triclinic KPdAlBr₆ [P1̄]
functional: r²SCAN+rVV10
net moment: 0.00 μB per atom